compound & space group & case & theory & result & measured \\
\hline
MgPtP & Pnma & no spin & r²SCAN & calculated density 8.75 g/cc; energy of cohesion 4.29 eV atom⁻¹; total DOS at the Fermi energy 0.312 per eV per atom & - \\
ilmenite-type NaBiO$_{3}$ & - & - & r2SCAN+rVV10 & calculated density 6.62 g/cc; decomposition energy (negative if stable) -10 meV/atom; energy of cohesion 3.75 eV atom⁻¹ & density = 6.5 g/cm³ (given as relative density) \\
AgMg$_{2}$InTe$_{4}$ & I$\bar{4}$2m, No. 121 & (1 0 2) surface plane & r2SCAN+rVV10 & γ$_{surf}$ 0.5 J/m2 & - \\
HgCrTeO6 & C2/c & - & r2SCAN+rVV10 & magnetic moment 0.0 μB per atom & - \\